compound & system & theory & remark & quadrupole coupling C_Q of ¹¹⁵In [MHz] \\
\hline
non-crystalline InGaZnO$_4$ formed by cooling at 270 kelvin per picosecond & In atom (bonded to 6 O; 3.04 Å from the defect) at an O vacancy holding two H (charge 0; as two H on metals; the missing O was bonded to 1 In, 1 Ga and 2 Zn; nearest metals Ga at 1.9 Å, Zn at 2.1 Å, Zn at 3.1 Å, In at 3.3 Å and In at 3.4 Å) & LAK on r²SCAN geometries & such values missed their lab check, which had only other elements; a learned potential made the glass; includes a lasting rearrangement of the glass & 102 \\